Calculated properties

Crystal & Space group & System & Theory & Net moment [μB/atom] \\
\hline
Zr2Ti3Cr & R-3m & - & PBEsol & 0.19 \\
rutile vanadium dioxide & P4_2/mnm & +0.75% axial strain in the [110] direction & PBEsol & 0.33 \\
UFeSe3 & Cmcm & - & PBEsol & 0.40 \\
GdCuF6 & R-3m & - & r²SCAN0 & 1.12 \\